Within r2SCAN+rVV10, tungsten 3-atom cluster on the bare buckled-dimer Si0.5Ge0.5(100) p(2×2) surface (lowest-energy configuration found, surface reaction allowed) (remark: this method missed its lab check; may include a change of the surface itself; an atom lies within the surface; it reacts with the surface, and a lower structure may well be missing) is found to have a binding energy per atom against isolated adatoms (positive if bound) of 1.11 eV, an energy per atom relative to the bulk metal of 1.62 eV and a binding energy per atom against free atoms (positive if bound) of 6.73 eV.

The etch step (*NH)SiF2(CH3) + HCl(g) → *NH2 + SiClF2(CH3)(g) (HCl breaking the last Si-N back bond) on α-cristobalite SiO2(101) with 4.9 single silanols per nm² (1.63 nm² cell) was studied in r2SCAN+rVV10 (remark: the saddle covers only a later part of the step), where its zero-point correction to the activation barrier (from the adsorbed state) equals 0.13 eV and its zero-point correction to the transition-state energy (relative to the separated reactants) equals 0.19 eV.

Within PBEsol on r2SCAN geometries, the point defect Ni_Au in purple gold (AuAl2) [Fm-3m] (remark: not checked against measurements) is found to have a solution energy (against bulk Ni and bulk Au) of -0.04 eV.

outward H diffusion at the (0001) surface of ferromagnetic Co (re-emergence of the weakest-bound H (14.7 nm⁻², 7/cell) from the most stable site up to 2.15 Å under the surface to the most stable surface site, other adatoms remaining on top, no tunneling) was studied in BEEF-vdW + harmonic transition-state theory on rescaled rev-vdW-DF2 geometries and vibrations (remark: not checked against measurements; the saddle leads to a state with another adatom moved), where its log10 of the rate constant in s⁻¹ (200 °C) equals 10.4, its log10 of the rate constant in s⁻¹ (300 °C) equals 10.9 and its log10 of the rate constant in s⁻¹ (400 °C) equals 11.2.